Calculated properties

Compound  Space group  Functional  Volume-normalized absorption cross section of a small nanosphere in water (400–700 nm) [μm²/μm³]  Volume-normalized absorption cross section of a small nanosphere in water (700–1350 nm) [μm²/μm³]
Sr2RhCu2  Immm, #71  r2SCAN  23  5.2
Au3Sn2Ge  Cmc2_1, #36  r2SCAN  12  3.6
Cu2Au5Al  Pbam, #55  r2SCAN  25  1.7
YSn2Ge  P4/mmm  r2SCAN  11  2.6
SrW6S8  R-3  r2SCAN  5.9  2.4
Y3TaN4  Cmmm  r2SCAN  34  8.6
Y8AsTe3S3  R-3m, #166  r²SCAN+rVV10  27  9.5
Ag15In4Ga  P4/mmm, #123  r2SCAN  22  1.6